Computed values

1. Tl2AgGa3Al4S12 [P21], temperature: 150: Boltzmann equation in r2SCAN lattice thermal conductivity (κxx + κyy + κzz)/3 at 150 K (r2SCAN, BTE) 0.60 W/m·K, lowest principal lattice thermal conductivity at 150 K from the phonon Boltzmann equation with r2SCAN force constants 0.44 W/m·K, r2SCAN Boltzmann-transport lattice thermal conductivity anisotropy (highest/lowest direction) at 150 K 1.94, mean relative phonon linewidth at 150 K (BTE, r2SCAN) 2.08 %, wave-like tunneling fraction of the lattice thermal conductivity at 150 K from the Boltzmann transport equation with r2SCAN 24.06 %